intermediate INT1 of aqueous-phase Si–N bond scission by H2F3⁻ in the Si3N4 model cluster Si(NH2)2(OH)-N(SiH3)2, 3 further explicit waters, etchant at 1 mol/L, associative path; at this point: adduct
functional: B3LYP-D4/C-PCM
length of the Si–N bond to the leaving group: 1.765 Å
new Si–F bond length: 1.717 Å
angle between the newly formed bond and the leaving-group bond: 96 degrees

a single Cu adatom on Al(111) with Cu in a quarter of its top layer
functional: transition-state theory on RPBE with r2SCAN+rVV10's prefactor
remark: not checked against measurements; the adatom is partly embedded, or the surface buckles under it; the added element's arrangement is assumed
surface-diffusion hop rate per path, lowest-barrier direction, 25 °C: 3600 s⁻¹
surface-diffusion hop rate per path, lowest-barrier direction, 100 °C: 240000 s⁻¹
surface-diffusion hop rate per path, lowest-barrier direction, 250 °C: 2.9e+07 s⁻¹
surface-diffusion hop rate per path, lowest-barrier direction, 400 °C: 4.2e+08 s⁻¹

hydroxylated monoclinic ZrO2(-111), with 4.5 bridging OH per nm², reaction O-H* + Zr(NEt2)4 → O-Zr(NEt2)3* + HNEt2 (first ligand exchange), 1.33 nm² cell
functional: r2SCAN+rVV10
remark: charges from the smooth valence density
Bader atomic charge on the reacting O centre at the saddle point: -1.33 e
Bader atomic charge on the reacting H centre at the saddle point: 0.57 e
Bader atomic charge on the reacting Zr centre at the saddle point: 2.43 e
Bader atomic charge on the reacting N centre at the saddle point: -1.26 e

hafnon (hafnium orthosilicate), defect pair of La incorporated on the Hf sublattice and Ti incorporated on the Hf sublattice, charge -1, atom: Ti with 8 O at 1.96 to 2.69 Å, part of the defect
functional: DFT-r2SCAN
ground-state partial charge on titanium from Bader analysis: 2.39 e

amorphous HfO2 with 6.7 OH per nm², Cl atom (in CH3Cl2Si; bonded to Si; one of 2 alike) of reacted SiMeCl3 (split into CH3Cl2Si (on O) and Cl (on Hf)), coverage 0.84 per nm²
functional: PBEsol ΔSCF on r2SCAN+rVV10 geometries
remark: not checked against measurements; one small patch, and a learned potential made the glass; other products may be lower
core-level Cl 2p3/2 binding-energy shift (relative to Cl bonded to Si in gaseous SiMeCl3): -1.46 eV

gaseous Hf(NMe2)3(OAc), name: (acetato)tris(dimethylamido)hafnium
functional: binary-encounter-Bethe (BEB) theory on Hartree-Fock orbitals with an ωB97M-V threshold
remark: not checked against measurements
total electron ionization (EI) cross-section maximum: 33.8 Å²
electron energy at the ionization cross section maximum: 80 eV

clean Ag(111) single-crystal surface, ordered monolayer of the phosphonic acid C11H23O3P (R-PO(OH)2 → RPO3H* + ½ H2, R = undec-10-enyl), 3.47 molecules/nm², 1 per cell
functional: r2SCAN+rVV10 on rev-vdW-DF2 geometries
remark: this kind of calculation missed its lab check; such changes were mostly too negative
overlayer-induced change in work function ΔW: -0.33 eV

regular Hf-O bond near the interface of HfO2/nitrided SiO2 on Si(001), 1.1 Å into the amorphous SiO2 from interface 2, the first interface of SiO2 with HfO2, total charge 0, reaction: Hf-O + HF → Hf-F + H-O
functional: RPBE
remark: one path at one site in one model; may include a change elsewhere in the stack; no saddle lies above both ends; not checked against measurements
apparent activation energy relative to the separated neutral site and gas-phase HF: 2.11 eV

purple gold (AuAl2) [Fm-3m, No. 225], free-standing wire, 0.47 nm across and running along [110],, 4 atoms per unit cell, composition Al3Au, T = 300 K, transport along the wire axis
functional: DFT-r2SCAN
remark: not checked against measurements; partly reconstructed from the ideal cut
ballistic conductance at E − EF = -0.2 eV: 3.21 G₀
ballistic conductance at E − EF = -0.1 eV: 2.70 G₀
ballistic conductance at E − EF = +0.1 eV: 2.96 G₀
ballistic conductance at E − EF = +0.2 eV: 2.38 G₀

beta-gallia, defect pair of In incorporated on the Ga sublattice and the Ga vacancy, charge -2, spin 1/2, on the Ga site with 4 O at a mean 1.84 Å and the Ga site with 6 O at a mean 2.00 Å, about Cs symmetry, nucleus: O with 2 Ga at 1.97 to 1.98 Å, with the most spin
functional: DFT-HSE06
¹⁷O principal hyperfine coupling constant (smallest in magnitude): 87.3 MHz
¹⁷O principal hyperfine coupling constant (middle by magnitude): 89.7 MHz
principal component of A(¹⁷O) with the largest absolute value: -317 MHz
core-polarisation term of the isotropic ¹⁷O HFCC: 116 MHz

clean TiN(100) surface, surface N atom (bonded to 5 Ti, and to B of the adsorbate; level with the adsorbate-free surface's top heavy atom) beside intact adsorbed BH3, surface coverage 0.86 nm⁻²
functional: r2SCAN on r2SCAN+rVV10 geometries
Bader effective charge of nitrogen in the ground state: -1.95 e
final-state Bader charge of N, including the core-hole charge: -1.59 e

amorphous In-Ga-Zn-O (In:Ga:Zn = 2:1:3), O atom (bonded to 1 Ga and 3 Zn; 2.15 Å from the defect) at an O vacancy (charge +2; the missing O was bonded to 2 Ga and 1 Zn; nearest metals Ga at 1.4 Å, Zn at 2.2 Å, Ga at 2.5 Å, Zn at 2.7 Å and Zn at 2.8 Å)
functional: HSE06 on r2SCAN geometries
remark: such values missed their lab check; a learned potential made the glass; includes a lasting rearrangement of the glass
C_Q(¹⁷O): 3.15 MHz